1. Ti2MoIr (Fm-3m): PBEsol density 10.84 g/cm³, mean distance to the nearest neighbour 2.673 Å, lattice constant a 6.174 Å, mean distance from the Ir site to its 8 nearest neighbours 2.673 Å
2. As<sub>3</sub>Ga<sub>4</sub>P (Pc), (010) biaxial strain, ε = +3%: PBEsol (remark: doubtful: the gap is so narrow that the bands may be inverted) electron effective mass 0.03 electron masses; vs lab value: GaP0.25As0.75 (alloy, F-43m): electron mass = 0.15 m_e (5.7e+18 carriers per cm³, 300 K, n-type, reflectivity and Faraday rotation)
3. AuHfPd<sub>4</sub>Zn<sub>2</sub> (R-3m): PBE density 12.00 g/cm³, mean distance to the nearest neighbour 2.705 Å, lattice constant a 4.492 Å, lattice constant c 22.14 Å, mean distance from the Hf site to its 8 nearest neighbours 2.720 Å
4. Al<sub>12</sub>NbTaW<sub>2</sub> (Pmmm): LAK density of states within about 0.4 eV of the Fermi level 0.357 states/eV per atom
5. Pb2SbF (P4/mmm): PBE volume 28.5 Å³ per atom
6. Nb<sub>2</sub>S<sub>3</sub>Se (P3m1), (0001) biaxial strain, ε = +2%: PBE+D3(BJ) density of states within about 0.2 eV of the Fermi level 0.919 states/eV per atom, energy relative to the unstrained cell 9.821 meV/atom, mean in-plane stress, positive in tension 4.163 GPa
7. As<sub>2</sub>Ga<sub>4</sub>InP<sub>3</sub> (R3m), +2% strain applied along the [0001] axis: PBE calculated band gap 0.00 eV
8. CrNbN2 (R-3m): PBEsol magnetic moment 0.46 μB per atom
9. Cl<sub>6</sub>GeK<sub>2</sub>Sn (P4/mmm), at p = 4 GPa: PBEsol volume 27.0 Å³ per atom
10. GePd<sub>4</sub>Si<sub>3</sub> (R3): PET-OMat-S (machine-learned potential) lowest optical phonon at the zone centre (negative if imaginary) 66.55 cm⁻¹
11. rock-salt ScN (Fm-3m): AM05 density of states within about 0.2 eV of the Fermi level 0.029 states/eV per atom
12. O<sub>3</sub>SiSn (P2/c): r2SCAN+rVV10 hole mass (harmonic mean over directions) 1.127 m_e
13. Sn2Si6C5Ge3 (P3m1): rev-vdW-DF2 density of states within about 0.4 eV of the Fermi level 0.170 states/eV per atom
14. BrClLiNa (R3m), at p = 1 GPa: optB88-vdW calculated band gap 4.61 eV
15. AlB<sub>2</sub>Ga<sub>3</sub>P<sub>6</sub> (Cm): PW91 calculated band gap 0.90 eV
16. tantalum phosphide (P6<sub>3</sub>/mmc): PBEsol volume 15.4 Å³ per atom
17. Ag<sub>2</sub>AuSn (Pm): MACE-MPA-0 (machine-learned potential) bulk modulus 71 GPa
18. CoCuH<sub>4</sub>O<sub>4</sub> (P-1): optB86b-vdW largest spin moment on one atom 2.678 μB
19. CIn<sub>2</sub>Te (R3m), +2% (0001) biaxial strain, out-of-plane dimension fixed: MACE-MPA-0 (machine-learned potential) (remark: without LO-TO splitting) highest zone-center phonon 444 cm⁻¹
20. AlAsGa<sub>3</sub>N<sub>3</sub> (Cm): PBE density of states within about 0.2 eV of the Fermi level 0.071 states/eV per atom
21. hafnium germanate (Cmmm), shear strain of +3.6% between the [001] and [100] directions: GW (G0W0 from PBE) calculated smallest direct gap 3.255 eV
22. Al<sub>2</sub>AsP (R3m), +3% strain applied along the [0001] axis: PBE volume 22.6 Å³ per atom
23. delafossite AgTaN2, +0.5% (11-20) biaxial strain: PBEsol (remark: doubtful) electron effective mass 0.33 electron masses
24. CdPbSeTe (Pmm2): PET-OMat-S+D3(BJ) (machine-learned potential) volume 37.2 Å³ per atom